Simulation summary

crystal & space group & system & lab value & functional & remark & result \\
\hline
InGa7N7As & Pm & neutral vacancy on the N sublattice (V_N) (site 6 of 7), vs. pure elements, 32 atoms/cell & - & DFT-PBEsol & doubtful: a reported test of magnetic order or of stability may not show what is said of it & E_form 0.16 eV \\
SrYAu2Zn2(11-20) surface & P-3m1 & 6.8 Å slab & - & DFT-HSE06 & - & workfunction 3.30 eV \\
Sr2Ni2Sn2N(010) surface & C2/m & 10.4 Å slab & - & DFT-PBEsol & - & specific surface energy 1.08 J/m2 \\
IrPt3(100) surface & P4/nmm & 8.2 Å slab & - & MS-PBEl & doubtful: it includes the strain energy of another functional's geometry & specific surface energy 2.43 J/m2 \\
LiLuTe2 & R-3m & (11-20) surface, 14.7 Å film & - & DFT-HSE06 & - & IP 5.24 eV \\
Ca7MgC16 & Fmmm & - & - & DFT-r2SCAN & doubtful: the cell and its end members may not have kept one structure & mixing energy relative to MgC2 and CaC2 in the P42/mnm structure 6.348 meV/atom \\
Ca3Mg2Al & - & (110) film, about 11 Å thick, with La for the outermost Ca & - & DFT-HSE06 & - & near-Fermi-level density of states (DOS, window half-width ≈ 0.2 eV) 0.586 states/eV per atom \\
SrRuAlO6 & P312 & - & - & MACE-MPA-0 (machine-learned potential) & - & mean atomic volume 13.7 Å³/atom \\
ordered Ba0.25Sr0.75Si2 & P-3m1 & - & - & DFT-PBEsol & - & near-Fermi-level density of states (DOS, window half-width ≈ 0.4 eV) 0.266 states/eV per atom; Hill shear modulus 38.27 GPa; VRH Young's modulus 94.33 GPa; second-order elastic constant C11 132.8 GPa; second-order elastic constant C12 44.77 GPa; second-order elastic constant C13 32.89 GPa \\
aluminium telluride & Cc & substitutional Ge impurity at the Al site (Ge_Al) (site 2 of 2), 1 in every 24 substituted & undoped Al2Te3 (phase not stated): band gap = 2.5 eV & DFT-PBEsol & - & calculated max. energy gap near EF 0.703 eV; calculated HOMO-LUMO gap 0.000 eV \\
T′-lanthanum cuprate & I4/mmm & substitutional Re impurity at the Cu site (Re_Cu), 1 in every 5 substituted & - & DFT-r2SCAN & doubtful: the run may have ended in a false, metastable or unconverged electronic or spin state & near-Fermi-level density of states (DOS, window half-width ≈ 0.4 eV) 0.157 states/eV per atom; spin polarisation of the electronic states near the Fermi level 50.99 % \\
Y5Zn & P4/mmm & - & - & DFT-PBEsol & - & second-order elastic constant C33 68.54 GPa; second-order elastic constant C44 37.20 GPa; Poisson's ratio from the Hill-averaged bulk and shear moduli 0.248; longitudinal sound velocity vl (polycrystalline) 4.068 km/s; aggregate shear-wave velocity VS 2.354 km/s; Debye characteristic temperature from elastic data 256.7 K \\
Ag2Zn7 & P-31m & neutral interstitial H atom (H_i), 27-atom supercell & - & BEEF-vdW & - & near-Fermi-level density of states (DOS, window half-width ≈ 0.4 eV) 0.280 states/eV per atom \\
thortveitite-type cobalt(II) pyrophosphate(110) surface & - & 15.0 Å slab & - & DFT-r2SCAN & doubtful: the cell isn't fully relaxed & largest local magnetic moment (spin contribution) 2.682 μB \\
La2Cu2O5 & Pbam & substitutional W impurity at the La site (W_La), 1 in every 8 substituted & - & PET-MAD-S 1.6 (machine-learned potential) & - & energy of substitution 4.37 eV \\
TiFe2Al5(100) surface & I4/mmm & 9.8 Å slab & - & DFT-PBEsol & - & near-Fermi-level density of states (DOS, window half-width ≈ 0.2 eV) 0.897 states/eV per atom; spin polarisation of the electronic states near the Fermi level -33.35 %; largest local magnetic moment (spin contribution) 2.234 μB \\
Ta3Nb2Au & P4/mmm & (101) surface, 12.6 Å film & - & DFT-r2SCAN & - & mean NN distance 2.759 Å; height difference between the highest and lowest nuclei in the film 11.24 Å; shortest interatomic distance d_min 2.605 Å \\
Sn2PtS4Se2 & - & neutral vacancy on the Se sublattice (V_Se) (next to 1 Pt and 2 Sn) in a sheet, 27-atom supercell & - & DFT-r2SCAN & - & calculated max. energy gap near EF 0.979 eV; calculated HOMO-LUMO gap 0.979 eV \\
barium zincate(100) surface & Pna21 & 6.3 Å slab & - & HISS & - & calculated direct band gap 3.787 eV \\
MgCu2SiS2Te2 & Fmm2 & - & - & DFT-HSE06 & - & calculated band gap Eg 1.48 eV \\
B2 cobalt aluminide & Pm-3m & substitutional Rh impurity at the Co site (Rh_Co), 1 in every 16 substituted & - & DFT-HSE06 & doubtful: it includes the strain energy of another functional's geometry & energy of substitution -1.59 eV \\
TiZn6(0001) surface & R-3m & 6.9 Å slab & - & DFT-PBEsol & - & calculated band gap Eg 0.00 eV \\
TaNb2Mo2W & C2/m & - & - & DFT-r2SCAN & - & mass density 12.29 g/cm3; mean NN distance 2.764 Å; lattice parameter a 5.607 Å; unit-cell edge length b 9.017 Å; c 8.387 Å; angle β between the conventional lattice vectors a and c 108.9 deg \\
AuCu3-type UPb3 & - & substitutional Ge impurity at the Pb site (Ge_Pb), 1 in every 24 substituted & - & DFT (LDA) & not the ground state & near-Fermi-level density of states (DOS, window half-width ≈ 0.4 eV) 2.053 states/eV per atom; spin polarisation of the electronic states near the Fermi level 61.20 %; net spin magnetic moment per cell 18.52 μB; largest local magnetic moment (spin contribution) 2.147 μB \\